Formula & Symmetry & Functional & Energy of mixing ΔE$_{mix}$ (reference states: LiNbO$_{3}$ and NaNbO$_{3}$, both in space group R-3) [meV atom⁻¹] \\
\hline
Nb$_{2}$LiNaO$_{6}$ & #146 & PET-OMat-S (machine-learned potential) & 9.361 \\